Calculated properties

[DFT (r2SCAN)] ZnHg2CdTe3S [Pm, #6]: maximum phonon frequency at Γ (simulation cell) = 257.4 cm⁻¹, mixing energy relative to CdHg2ZnTe4 and CdHg2ZnS4 in the Amm2 structure = 31.83 meV/atom
[DFT (PBEsol)] GdSiO [C2/m, #12], uniaxially strained by -2% along [11-20]: maximum phonon frequency at Γ (simulation cell) = 495.3 cm⁻¹, highest spin moment of any atom = 6.795 μ_B, strain energy Es = 3.616 meV/atom, axial stress under uniaxial loading (tensile positive) = -3.341 GPa
[DFT (PBEsol)] cubic trilithium bismuthide [Fm-3m, #225]: maximum phonon frequency at Γ (simulation cell) = 323.3 cm⁻¹
[PET-OMat-S (machine-learned potential)] TiSnO4 [Cmmm]: maximum phonon frequency at Γ (simulation cell) = 734.1 cm⁻¹
[hybrid DFT (HSE06)] Zn4MgS3Te2 [Cm, #8]: maximum phonon frequency at Γ (simulation cell) = 341.2 cm⁻¹
[PET-MAD-S 1.6+D3(BJ) (machine-learned potential)] K2H2TeS [Cm, #8]: maximum phonon frequency at Γ (simulation cell) = 4293 cm⁻¹
[HSE06+D3] CaAsS3 [R-3, #148]: maximum phonon frequency at Γ (simulation cell) = 439.4 cm⁻¹
[MACE-MPA-0 (machine-learned potential)] Ag2Sb2Se3S3 [Cm, #8]: maximum phonon frequency at Γ (simulation cell) = 318.2 cm⁻¹
[CHGNet 0.3.0 (machine-learned potential)] Co2ScHf3 [Fmm2, #42]: maximum phonon frequency at Γ (simulation cell) = 152.8 cm⁻¹, mixing energy relative to Sc2Co and Hf2Co in the I4/mcm structure = 10.29 meV/atom
[DFT (r2SCAN)] Zr2NaKO6 [Cm, #8]: maximum phonon frequency at Γ (simulation cell) = 948.2 cm⁻¹
[DFT (PBEsol)] MnAl2Te4 [I-42m], +2.25% shear strain between [001] and [110]: maximum phonon frequency at Γ (simulation cell) = 359.7 cm⁻¹, highest spin moment of any atom = 4.201 μ_B, strain energy Es = 0.900 meV/atom, shear stress σs = 0.424 GPa
[DFT (r2SCAN)] NaIrSeS [Cm]: maximum phonon frequency at Γ (simulation cell) = 313.1 cm⁻¹, mixing energy relative to NaIrS2 and NaIrSe2 in the R-3m structure = 9.708 meV/atom
[MACE-MPA-0 (machine-learned potential)] bismuth antimonide [R3m, #160]: maximum phonon frequency at Γ (simulation cell) = 132.3 cm⁻¹, mixing enthalpy (reference states: Bi and Sb, both in space group R-3m) = -9.236 meV/atom
[hybrid DFT (HSE06)] CdZn3Te4 [Pmm2]: maximum phonon frequency at Γ (simulation cell) = 182.1 cm⁻¹
[DFT (PBEsol)] ZnMg4S2SeTe2 [Cm, #8]: maximum phonon frequency at Γ (simulation cell) = 351.8 cm⁻¹, mixing energy relative to Zn5S2SeTe2 and Mg5S2SeTe2 in the Cm structure = 24.95 meV/atom
[DFT (PBEsol)] Cd3Te2Se [Cm, #8]: maximum phonon frequency at Γ (simulation cell) = 176.2 cm⁻¹, mixing energy relative to CdSe and CdTe in the R3m structure = 12.11 meV/atom
[DFT (r2SCAN)] BiZr2AsSe2 [Cm, #8]: maximum phonon frequency at Γ (simulation cell) = 240.2 cm⁻¹, mixing energy relative to ZrAsSe and ZrBiSe in the Immm structure = -15.60 meV/atom
[PET-OMat-S+D3(BJ) (machine-learned potential)] HfCl2 [R3m]: maximum phonon frequency at Γ (simulation cell) = 297.4 cm⁻¹
[DFT (PBEsol)] wurtzite BP [P63mc]: maximum phonon frequency at Γ (simulation cell) = 808.0 cm⁻¹
[DFT (PBEsol)] Cd2MgO3 [Cc, #9]: maximum phonon frequency at Γ (simulation cell) = 519.5 cm⁻¹
[PET-OMat-S (machine-learned potential)] Y3SbAsSe [C2, #5]: maximum phonon frequency at Γ (simulation cell) = 209.2 cm⁻¹, mixing energy relative to Y3Sb2Se and Y3As2Se in the Immm structure = 14.79 meV/atom
[DFT (r2SCAN)] Pt2CoSc3 [P4/mmm, #123] (remark: doubtful): maximum phonon frequency at Γ (simulation cell) = 298.4 cm⁻¹
[SevenNet-l3i5 (machine-learned potential)] BaO4I2 [Ccce, #68]: maximum phonon frequency at Γ (simulation cell) = 697.4 cm⁻¹
[DFT (PBEsol)] normal spinel magnesium orthostannate: maximum phonon frequency at Γ (simulation cell) = 699.9 cm⁻¹
[PET-OMat-S (machine-learned potential)] Cd2HgTeSe2 [Cm, #8]: maximum phonon frequency at Γ (simulation cell) = 174.0 cm⁻¹
[DFT (r2SCAN)] Hg2ZnRb3Cs3Te3 [Imm2, #44]: maximum phonon frequency at Γ (simulation cell) = 79.08 cm⁻¹, mixing energy relative to CsRbHgTe and CsRbZnTe in the F-43m structure = 0.002 meV/atom
[MACE-MPA-0 (machine-learned potential)] AuSc [P4/nmm, #129]: maximum phonon frequency at Γ (simulation cell) = 180.2 cm⁻¹
[HSE06+D3] YClI2 [C2/m, #12]: maximum phonon frequency at Γ (simulation cell) = 256.7 cm⁻¹
[PET-OMAD-S (machine-learned potential)] ZrSe [P4/nmm, #129]: maximum phonon frequency at Γ (simulation cell) = 225.7 cm⁻¹
[DFT (r2SCAN)] Cd3MgSe4 [P-43m, #215]: maximum phonon frequency at Γ (simulation cell) = 275.0 cm⁻¹
[PET-OMAD-S (machine-learned potential)] Ir2Zr2Ca [Fmmm, #69]: maximum phonon frequency at Γ (simulation cell) = 270.0 cm⁻¹
[HISS] AlScN2 [Cmmm, #65]: maximum phonon frequency at Γ (simulation cell) = 826.7 cm⁻¹